Compound  System  Method  Remark  Result
bare Rh(111)  ordered monolayer of the thiol C12H26S (R-SH → RS* + ½ H2, R = dodecyl), 4.6 molecules per nm², 2 per cell  rev-vdW-DF2  not checked against measurements  reaction energy per molecule (from the uncoated surface and the gas, negative if favourable) -2.92 eV; reaction energy per area (from the uncoated surface and the gas, negative if favourable) -13.4 eV/nm²; work function of the uncoated surface 5.46 eV
bare Co(0001)  ordered monolayer of the phosphonic acid C11H25O4P (R-PO(OH)2 → RPO3H* + ½ H2, R = 11-hydroxyundecyl), 3.81 molecules per nm², 1 per cell  r²SCAN+rVV10 on rev-vdW-DF2 geometries  not checked against measurements  reaction energy per molecule (from the uncoated surface and the gas, negative if favourable) -2.82 eV; work function of the uncoated surface 5.12 eV
(110) face of bare molybdenum  ordered monolayer of the carboxylic acid C13H10O2 (R-COOH → RCOO* + ½ H2, R = biphenyl-4-yl), coverage 4.09 molecules nm⁻², 2 per surface cell  r²SCAN+rVV10 on rev-vdW-DF2 geometries  not checked against measurements; a carboxylate has bent over, and binds through its carbon too  reaction energy per molecule (from the uncoated surface and the gas, negative if favourable) -3.08 eV
(111) face of bare copper  ordered monolayer of the carboxylic acid C5H10O2 (R-COOH → RCOO* + ½ H2, R = butyl), coverage 4.55 molecules nm⁻², 1 per surface cell  optB88-vdW on rev-vdW-DF2 geometries  not checked against measurements  reaction energy per molecule (from the uncoated surface and the gas, negative if favourable) -1.13 eV
(110) face of bare tungsten  ordered monolayer of the phosphonic acid C12H27O3P (R-PO(OH)2 → RPO3H* + ½ H2, R = dodecyl), coverage 4.72 molecules nm⁻², 1 per surface cell  BEEF-vdW on rev-vdW-DF2 geometries  not checked against measurements  reaction energy per molecule (from the uncoated surface and the gas, negative if favourable) -3.09 eV; work function of the uncoated surface 5.07 eV
hydroxylated α-Al2O3(0001), with 15.3 bridging OH per nm²  ordered monolayer of the aminosilane C16H21NSi (O-H* + R-SiMe2(NMe2) → O-SiMe2R* + HNMe2, R = biphenyl-4-yl), 2.56 molecules per nm², 2 per cell  BEEF-vdW on rev-vdW-DF2 geometries  not checked against measurements  reaction energy per molecule (from the uncoated surface and the gas, negative if favourable) -0.18 eV
(0001) face of bare ruthenium  ordered monolayer of the carboxylic acid C9H18O2 (R-COOH → RCOO* + ½ H2, R = octyl), coverage 5.29 molecules nm⁻², 1 per surface cell  r²SCAN+rVV10 on rev-vdW-DF2 geometries  not checked against measurements  reaction energy per molecule (from the uncoated surface and the gas, negative if favourable) -2.03 eV; work function of the uncoated surface 5.17 eV
bare monoclinic HfO2(001)  ordered monolayer of the amine C12H27N (R-NH2 → RNH2*, R = dodecyl), 2.53 molecules per nm², 2 per cell  r²SCAN+rVV10 on rev-vdW-DF2 geometries  not checked against measurements; includes a rearrangement of the surface  reaction energy per molecule (from the uncoated surface and the gas, negative if favourable) -2.76 eV
clean (101) facet of anatase-phase TiO2  ordered monolayer of the alcohol C4H10O (R-OH → RO* + H*, R = butyl, H* on a surface anion), coverage 2.58 molecules nm⁻², 1 per surface cell  rev-vdW-DF2  not checked against measurements; protons moved, so the layer isn't quite the equation's product  reaction energy per molecule (from the uncoated surface and the gas, negative if favourable) -1.23 eV; reaction energy per area (from the uncoated surface and the gas, negative if favourable) -3.2 eV/nm²
adsorbate-free monoclinic ZrO2(-111) surface  ordered monolayer of the thiol C4H10S (R-SH → RS* + H*, R = butyl, H* on a surface anion), coverage 2.25 molecules nm⁻², 1 per surface cell  r²SCAN+rVV10 on rev-vdW-DF2 geometries  not checked against measurements  reaction energy per molecule (from the uncoated surface and the gas, negative if favourable) -1.96 eV
(110) face of bare tantalum  ordered monolayer of the phosphonic acid C8H19O3P (R-PO(OH)2 → RPO3H* + ½ H2, R = octyl), coverage 4.35 molecules nm⁻², 1 per surface cell  r²SCAN+rVV10 on rev-vdW-DF2 geometries  not checked against measurements  reaction energy per molecule (from the uncoated surface and the gas, negative if favourable) -3.87 eV; work function of the uncoated surface 5.01 eV
(111) face of bare platinum  ordered monolayer of the thiol C12H10S (R-SH → RS* + ½ H2, R = biphenyl-4-yl), coverage 4.28 molecules nm⁻², 2 per surface cell  BEEF-vdW on rev-vdW-DF2 geometries  not checked against measurements  reaction energy per molecule (from the uncoated surface and the gas, negative if favourable) -1.23 eV; work function of the uncoated surface 5.92 eV
(111) face of bare iridium  ordered monolayer of the thiol C8H18S (R-SH → RS* + ½ H2, R = octyl), coverage 5.24 molecules nm⁻², 1 per surface cell  r²SCAN+rVV10 on rev-vdW-DF2 geometries  not checked against measurements; a thicker slab probably binds a little more strongly  reaction energy per molecule (from the uncoated surface and the gas, negative if favourable) -2.32 eV
clean Cu2O(111) surface  ordered monolayer of the thiol C12H23F3S (R-SH → RS* + H*, R = 12,12,12-trifluorododecyl, H* on a surface anion), coverage 3.23 molecules nm⁻², 1 per surface cell  optB88-vdW on rev-vdW-DF2 geometries  not checked against measurements; a non-stoichiometric surface may be more stable; includes a rearrangement of the surface  reaction energy per molecule (from the uncoated surface and the gas, negative if favourable) -3.11 eV
bare Ag(111)  ordered monolayer of the carboxylic acid C19H38O2 (R-COOH → RCOO* + ½ H2, R = octadecyl), 3.97 molecules per nm², 2 per cell  rev-vdW-DF2  not checked against measurements  reaction energy per molecule (from the uncoated surface and the gas, negative if favourable) -1.68 eV; reaction energy per area (from the uncoated surface and the gas, negative if favourable) -6.7 eV/nm²; work function of the uncoated surface 4.77 eV
hydrogen-terminated silicon (111) surface with a single hydrogen atom on every outermost silicon atom  ordered monolayer of the alkyne C14H26 (Si-H* + R-C≡CH → Si-CH=CHR*, R = dodecyl), coverage 3.13 molecules nm⁻², 2 per surface cell  optB88-vdW on rev-vdW-DF2 geometries  not checked against measurements  reaction energy per molecule (from the uncoated surface and the gas, negative if favourable) -3.26 eV
(111) face of bare gold  ordered monolayer of the thiol C6HF5S (R-SH → RS* + ½ H2, R = pentafluorophenyl), coverage 3.43 molecules nm⁻², 2 per surface cell  r²SCAN+rVV10 on rev-vdW-DF2 geometries  not checked against measurements; without the metal adatoms that real thiolates bind; without the herringbone reconstruction  reaction energy per molecule (from the uncoated surface and the gas, negative if favourable) -1.01 eV
bare rutile SnO2(110)  ordered monolayer of the thiol C18H38S (R-SH → RS* + H*, R = octadecyl, H* on a surface anion), coverage 2.33 molecules nm⁻², 1 per surface cell  rev-vdW-DF2  not checked against measurements; sensitive to the slab's thickness  reaction energy per molecule (from the uncoated surface and the gas, negative if favourable) -3.39 eV; reaction energy per area (from the uncoated surface and the gas, negative if favourable) -7.9 eV/nm²
hydroxylated α-cristobalite SiO2(101) with 4.9 OH/nm² as single silanols  ordered monolayer of the silanetriol C11H26O4Si (O-H* + R-Si(OH)3 → O-Si(OH)2R* + H2O, R = 11-hydroxyundecyl), coverage 4.9 molecules nm⁻², 2 per surface cell  BEEF-vdW on rev-vdW-DF2 geometries  not checked against measurements; the silanes aren't cross-linked  reaction energy per molecule (from the uncoated surface and the gas, negative if favourable) -1.28 eV
adsorbate-free monoclinic WO3(001) surface  ordered monolayer of the alcohol C8H18O (R-OH → RO* + H*, R = octyl, H* on a surface anion), coverage 3.69 molecules nm⁻², 2 per surface cell  BEEF-vdW on rev-vdW-DF2 geometries  not checked against measurements; protons moved, so the layer isn't quite the equation's product  reaction energy per molecule (from the uncoated surface and the gas, negative if favourable) -1.28 eV
bare TiN(100)  ordered monolayer of the phosphonic acid C12H27O3P (R-PO(OH)2 → RPO3* + H2, R = dodecyl), 3.2 molecules per nm², 2 per cell  optB88-vdW on rev-vdW-DF2 geometries  not checked against measurements  reaction energy per molecule (from the uncoated surface and the gas, negative if favourable) -4.55 eV